First-principles data

With PET-OMat-S (machine-learned potential), we obtain for a neutral Ni-site vacancy in Ti2NiAl in I4/mmm (relative to the pure elements, supercell of 32 atoms) a formation energy E_f of 1.28 eV. With HSE06 hybrid DFT, we obtain for a neutral O interstitial in VAl4O7 in Cmcm (24-atom cell, from the pure elements) a formation energy E_f of -1.90 eV. As measured, KTaO3 (Pm-3m) has a bulk modulus of 235 GPa (cubic perovskite, adiabatic). With SevenNet-l3i5 (machine-learned potential), we obtain for KTaO3 in Pm-3m a bulk elastic modulus of 185 GPa. With optPBE-vdW, we obtain for neutral Sb on the Rh site in VRhSb in F-43m (simulation box of 24 atoms) an average DOS within approximately ±0.4 eV of the Fermi level of 0.998 states/eV per atom, an electron spin polarization in an energy window around EF of 67.09 %, a total spin magnetic moment of the cell of 12.82 μB and a largest on-site spin moment of 1.695 μB. Calculations on Mg3PtPd2 in P4/mmm with DFT (PBEsol) yield a ΔEf of -0.74 eV per atom. Calculations on a neutral Ni vacancy in SrNi2Al9 in P6/mmm (24-atom cell) with AM05 yield an average DOS within approximately ±0.4 eV of the Fermi level of 0.337 states/eV per atom. With TASK, we obtain for Si-site Bi in Cr3Si-type Nb3Si (substitution level 1/16) an average DOS within approximately ±0.4 eV of the Fermi level of 0.932 states/eV per atom. Calculations on the (010) facet of V2TiO5 in Cmcm (9.6 Å thick layer) with r2SCAN meta-GGA yield a surface energy of 1.10 J m-2. Calculations on a (10-10) film of Nb2RuAl3 (about 13 Å thick (on the ordered crystal's own axes), with Ti for the outermost Al) with HSE06 hybrid DFT yield an electron work function of 3.95 eV. Calculations on the (110) facet of Ta8Ir in I4/mmm (6.8 Å thick layer) with HSE12s yield an electron work function of 4.93 eV. Calculations on a (010) film of Mn5Fe (about 11 Å thick, with Cr for the outermost Mn) with DFT-LDA (remark: doubtful) yield a magnetization M of 0.03 μB per atom. With HSE06 hybrid DFT, we obtain for Ca2Ag in I4/mmm an average DOS within approximately ±0.2 eV of the Fermi level of 0.730 states/eV per atom and a ⟨vF⟩ of 5.398 10⁵ m/s. Calculations on Te-site vanadium in α-tellurium dioxide (substitution level 1/8) with Hartree-Fock yield a total spin magnetic moment of the cell of 1 μB and a largest on-site spin moment of 0.849 μB. Calculations on a neutral monovacancy (site 3 of 4) in P (phosphorus) in Amm2 (simulation box of 24 atoms) with r2SCAN+D3(BJ) yield a total spin magnetic moment of the cell of 1 μB and a largest on-site spin moment of 0.280 μB. With PET-OMat-S (machine-learned potential), we obtain for TaVGe in P4/nmm a lowest zone-centre optic mode frequency (negative when imaginary) of 71.41 1/cm. With DFT (PBEsol), we obtain for ZnCdHgO3 in C2/m a crystal density of 8.944 g/cm^3, an average nearest-neighbour interatomic distance of 2.092 Å, a unit-cell parameter a of 17.18 Å, a b of 3.227 Å, a c-axis lattice parameter of 5.714 Å and a lattice angle β of the conventional cell of 92.15 deg.